Simulation summary

| Formula | Symmetry | Case | Method | Remark | Result | experimental value |
|---|---|---|---|---|---|---|
| LaGa2Ge2 (lanthanum gallium germanide) | P-3m1 | (11-20) facet, 8.8 Å slab | LDA | - | N(E) within ~0.2 eV of EF 0.493 states/eV per atom | - |
| Ti4Mo2Si5 (titanium molybdenum silicide) | C2/c | substitutional germanium impurity at the silicon site (Ge_Si) (next to 4 Mo, 3 Si and 3 Ti), 1/20 substitution | r2SCAN | - | a-axis lattice constant 9.221 Å; unit cell dimension b 16.48 Å; length of lattice vector c 5.023 Å; average of the 10 shortest interatomic distances from the doping site 2.676 Å; relative change in mean atomic volume 0.349 % | - |
| intermetallic Ir2RhGa4 | I4/mmm | - | vdW-DF2 | - | N(E) within ~0.4 eV of EF 0.441 states/eV per atom | - |
| intermetallic AuAg6Zn2 | C2/m | - | LDA | - | calculated bandgap energy 0.00 eV | - |
| intermetallic La5Pd2Al | Fmmm | substitutional indium impurity at the aluminum site (In_Al), 1/4 substitution | HSE06 | - | N(E) within ~0.4 eV of EF 0.869 states/eV per atom | - |
| In5N4P | R3m | - | PET-OMAD-S (machine-learned potential) | - | single-crystal elastic constant C44 36.31 GPa; Hill-averaged Poisson ratio 0.337; empirically predicted hardness HV 6.029 GPa; vL (polycrystal) 5.048 km/s; aggregate shear-wave velocity VS 2.501 km/s; ΘD (elastic) 323.8 K | - |
| PdAuIn | R-3m | (11-20) surface, 8.8 Å film | SevenNet-0 (machine-learned potential) | - | surface energy γ 0.69 J/m² | - |
| Zn12SiGe5O24 | P1 | - | r2SCAN | - | maximum zone-centre vibrational frequency of the computational cell 919.8 cm⁻¹; Zn2SiO4–Zn2GeO4 mixing energy (R-3 endmembers as reference) 1.383 meV per atom | - |
| SnPb3Se2Te2 | Imm2 | - | r2SCAN | doubtful: the gap is so narrow that the bands may be inverted | average electron effective mass 0.19 m_e | - |
| BaEr2NiO5 (barium erbium nickel oxide) | Immm | (1 0 0) facet, 5.5 Å slab | SevenNet-0 (machine-learned potential) | - | surface energy γ 1.24 J/m² | - |
| intermetallic HfGa2 | Cmmm | - | r2SCAN | - | enthalpy of formation -0.50 eV/atom | - |
| Sn4Bi2P | R-3m | neutral Sn interstitial, 28-atom cell | LDA | - | N(E) within ~0.4 eV of EF 0.418 states/eV per atom | - |
| intermetallic WPtAu | P4/nmm | (0 0 1) facet, 12.3 Å slab | HSE06 | doubtful: it includes the strain energy of another functional's geometry | surface energy γ 0.74 J/m² | - |
| Mo2Si3C5 | Cm | - | GAM | - | N(E) within ~0.4 eV of EF 0.314 states/eV per atom | - |
| Cu2SnSSe2 | Cmc2_1 | (1 1 0) facet, 5.9 Å slab | r2SCAN+D3(BJ)-ATM | - | conduction band minimum below the vacuum level 4.58 eV | - |
| titanium monoxide (TiO) | Pm | substitutional nitrogen impurity at the oxygen site (N_O) (site 1 of 9), 1/18 substitution | MACE-MPA-0 (machine-learned potential) | - | energy of substitution 2.09 eV | - |
| KTaO3 | Pm-3m | - | LDA | - | compression modulus 222 GPa | bulk modulus = 235 GPa (cubic perovskite, adiabatic) |
| B20 RuGe | P2_13 | substitutional chlorine impurity at the germanium site (Cl_Ge), with 6.25% chlorine | PBEsol | - | calculated energy separation between the highest filled and lowest empty states 0.000 eV | - |
| PuPt2Si2 (plutonium platinum silicide) | P4/nmm | (1 0 0) facet, 8.4 Å slab | PBEsol | not the ground state | surface energy γ 1.49 J/m² | - |
| MgCdZnTe3 (magnesium cadmium zinc telluride) | Imm2 | (0 1 0) facet, 6.7 Å slab | PET-OMAD-S+D3(BJ) (machine-learned potential) | - | surface energy γ 0.54 J/m² | - |
| YSc2In3Se6 (yttrium scandium indium selenide) | C2/m | substitutional lead impurity at the indium site (Pb_In) (site 1 of 2), 1/9 substitution | DD-r2SCANH | - | calculated largest energy gap near the Fermi level 0.450 eV; calculated energy separation between the highest filled and lowest empty states 0.450 eV; total spin moment per cell 1 μB; largest single-site spin moment (m_max) 0.314 μB | - |
| Ca2RuSi2 (calcium ruthenium silicide) | C2/m | - | PBEsol | - | enthalpy of formation -0.60 eV/atom | - |
| Rb2CaZn2S4 (rubidium calcium zinc sulfide) | C2/m | (0 1 0) facet, 5.9 Å slab | HSE06 | - | ionization potential 4.17 eV | - |
| Be6SeS5 | P31m | - | HSE06+D3 | - | calculated bandgap energy 4.48 eV | - |